DFT results

AMSET without the carriers' screening of phonons (r2SCAN's bands fitted to HSE06's, with spin-orbit coupling) predicts that hexagonal Ba3MgS3Te2 (P6_3/m, No. 176) (temperature: 600, bands: hse06, carriers: electrons, doping: 19) has an AMSET-predicted Seebeck coefficient α at 600 K for 10¹⁹ cm⁻³ electron doping of -427 μV K⁻¹, a peak n-type thermoelectric power factor S²σ at 600 K from AMSET of 34.4 μW/(cm K²), a peak n-type thermoelectric power factor S²σ at 600 K along the most favorable axis, from AMSET of 103.2 μW/(cm K²), a thermoelectric power factor (PF) anisotropy ratio, best/worst axis, with electron doping optimised for the best axis (AMSET, T = 600 K) of 1000 and a maximum figure of merit zT under electron doping at 600 K using an assumed lattice thermal conductivity of 1.27.
AMSET without the carriers' screening of phonons (r2SCAN's bands fitted to HSE06's, with spin-orbit coupling) gives hexagonal CsSbSn (P6_3mc, No. 186) (temperature: 600, bands: hse06, carriers: electrons, doping: 19) an AMSET-predicted Seebeck coefficient α at 600 K for 10¹⁹ cm⁻³ electron doping of -158 μV K⁻¹, a peak n-type thermoelectric power factor S²σ at 600 K from AMSET of 24.6 μW/(cm K²), a peak n-type thermoelectric power factor S²σ at 600 K along the most favorable axis, from AMSET of 34.8 μW/(cm K²), a thermoelectric power factor (PF) anisotropy ratio, best/worst axis, with electron doping optimised for the best axis (AMSET, T = 600 K) of 6.8 and a maximum figure of merit zT under electron doping at 600 K using an assumed lattice thermal conductivity of 0.33.
AMSET without the carriers' screening of phonons (r2SCAN's bands fitted to HSE06's, with spin-orbit coupling) gives rhombohedral AsCu3S3 (R3c, No. 161) (temperature: 600, bands: hse06, carriers: electrons, doping: 19) an AMSET-predicted Seebeck coefficient α at 600 K for 10¹⁹ cm⁻³ electron doping of -479 μV K⁻¹, a peak n-type thermoelectric power factor S²σ at 600 K from AMSET of 45.8 μW/(cm K²), a peak n-type thermoelectric power factor S²σ at 600 K along the most favorable axis, from AMSET of 53.8 μW/(cm K²), a thermoelectric power factor (PF) anisotropy ratio, best/worst axis, with electron doping optimised for the best axis (AMSET, T = 600 K) of 1.3 and a maximum figure of merit zT under electron doping at 600 K using an assumed lattice thermal conductivity of 1.47.
AMSET without the carriers' screening of phonons (r2SCAN's bands fitted to HSE06's, with spin-orbit coupling) gives orthorhombic NbSe3Tl (P2_12_12_1, No. 19) (temperature: 600, bands: hse06, carriers: electrons, doping: 19) an AMSET-predicted Seebeck coefficient α at 600 K for 10¹⁹ cm⁻³ electron doping of -422 μV K⁻¹, a peak n-type thermoelectric power factor S²σ at 600 K from AMSET of 4.8 μW/(cm K²), a peak n-type thermoelectric power factor S²σ at 600 K along the most favorable axis, from AMSET of 12.7 μW/(cm K²), a thermoelectric power factor (PF) anisotropy ratio, best/worst axis, with electron doping optimised for the best axis (AMSET, T = 600 K) of 18.2 and a maximum figure of merit zT under electron doping at 600 K using an assumed lattice thermal conductivity of 0.25.